Simulation summary

Within r2SCAN, an O atom (bonded to 1 In, 1 Ga and 1 Zn; 3.60 Å from the defect) at an O vacancy (charge 0; the missing O was bonded to 2 In and 1 Zn; nearest metals Zn at 1.7 Å, In at 1.8 Å, In at 2.3 Å, Ga at 3.2 Å and Ga at 3.2 Å) in a-InGaZnO$_{4}$ cooled at a rate of 270 × 10¹² K/s (remark: such values missed their lab check; a learned potential made the glass) is found to have a quadrupole coupling C_Q of ¹⁷O of 5.14 MHz and a field-gradient asymmetry η of 0.23.